{"formula": "shorted metal-ferroelectric-metal structure of Pca2_1 Hf₀.₅Zr₀.₅O₂(001) with Ti-terminated TiN(111) as top and bottom electrodes", "case": "8 cation planes thick, ordered alloy, rock-salt TiN strained to fit the film, single domain, polarization counted from cubic fluorite, with Si in place of all the outermost cations at its top interface, at the bottom electrode", "xc": "LDA on r2SCAN+rVV10 geometries", "remark": "the same calculation in r2SCAN+rVV10 missed its lab check; an interface reacted; includes any change in the interface's bonding", "change in the electron barrier on polarization switching (pointing away from the electrode minus toward it) [eV]": 0.46}
{"formula": "Pt(111)/wz-Al₀.₆₇Sc₀.₃₃N(0001)/Pt(111) heterostructure under short-circuit conditions", "case": "8 cation planes thick, ordered alloy with zigzag chains of the rarer cation, fcc Pt strained to fit the film, abrupt single-domain model, with Ta in place of the metal of the electrode's first plane at its top interface, at the top electrode", "xc": "PBEsol on r2SCAN+rVV10 geometries", "remark": "the same calculation in r2SCAN+rVV10 missed its lab check; an electrode reconstructed; includes any change in the interface's bonding", "change in the electron barrier on polarization switching (pointing away from the electrode minus toward it) [eV]": -0.92}
{"formula": "capacitor at V = 0 (film: wurtzite Al₀.₆₇Sc₀.₃₃N (0001), both electrodes: TiN (111) with Ti termination)", "case": "8 cation planes thick, ordered alloy with zigzag chains of the rarer cation, rock-salt TiN strained to fit the film, single domain, with Al in place of the metal of the electrode's first plane at its top interface, at the bottom electrode", "xc": "PBEsol on r2SCAN+rVV10 geometries", "remark": "the same calculation in r2SCAN+rVV10 missed its lab check; the electrode is strained by up to 5.6%; an interface reacted; includes any change in the interface's bonding", "change in the electron barrier on polarization switching (pointing away from the electrode minus toward it) [eV]": -0.95}
{"formula": "a shorted capacitor of polar (Pca21) ZrO2 (001) between Ti-ended TiN(111) electrodes", "case": "8 cation planes thick, rock-salt TiN strained to fit the film, abrupt single-domain model, polarization counted from cubic fluorite", "xc": "PBEsol with a finer k-mesh on r2SCAN+rVV10 geometries", "remark": "the same calculation in r2SCAN+rVV10 missed its lab check; a band edge is near the Fermi level in r2SCAN+rVV10, so carriers may spill into the film; electrons in the film probably pin an interface's barrier; includes any change in the interface's bonding", "change in the electron barrier on polarization switching (pointing away from the electrode minus toward it) [eV]": 0.44}
{"formula": "a shorted capacitor of tetragonal (P4mm) PbTiO3 (001) between Cu(001) electrodes", "case": "17 cation planes thick, ending in TiO2, fcc Cu strained to fit the film, abrupt single-domain model", "xc": "RPBE on r2SCAN+rVV10 geometries", "remark": "the same calculation in r2SCAN+rVV10 missed its lab check; the electrode is strained by up to 8.7%; carriers spilled into the film in r2SCAN+rVV10, so barriers and fields reflect a pinned band edge, not the interface; includes any change in the interface's bonding", "change in the electron barrier on polarization switching (pointing away from the electrode minus toward it) [eV]": 0.92}
{"formula": "metal–ferroelectric–metal stack (Pca2_1 Hf₀.₅Zr₀.₅O₂ (001) film, TaC (001) electrodes, short-circuited)", "case": "cation-ordered monodomain film of 8 cation layers, rocksalt TaC electrodes strained to the film lattice, sharp interfaces, P relative to cubic fluorite", "xc": "LDA on r2SCAN+rVV10 geometries", "remark": "the same calculation in r2SCAN+rVV10 missed its lab check; the electrode is strained by up to 5.3%; includes any change in the interface's bonding", "change in the electron barrier on polarization switching (pointing away from the electrode minus toward it) [eV]": 1.45}
{"formula": "short-circuited Rh(111)/ZrO₂(001)/Rh(111) capacitor with a polar Pca2_1 film", "case": "8 cation layers thick, fcc Rh strained to match the film, abrupt interfaces, single domain, polarization referenced to cubic fluorite", "xc": "TASK on r2SCAN+rVV10 geometries", "remark": "the same calculation in r2SCAN+rVV10 missed its lab check; includes any change in the interface's bonding", "change in the electron barrier on polarization switching (pointing away from the electrode minus toward it) [eV]": -0.74}
{"formula": "a shorted capacitor of polar (Pca21) Hf0.5Zr0.5O2 (001) between Mo(110) electrodes", "case": "8 cation planes thick, ordered alloy, bcc Mo strained to fit the film, abrupt single-domain model, polarization counted from cubic fluorite, with Mo in place of all the outermost cations and 1 O added for each outermost cation at its top interface, at the top electrode", "xc": "r2SCAN+rVV10", "remark": "this method missed its lab check; sensitive to spin; includes any change in the interface's bonding", "change in the electron barrier on polarization switching (pointing away from the electrode minus toward it) [eV]": 0.38, "effective screening length [Å]": 0.033}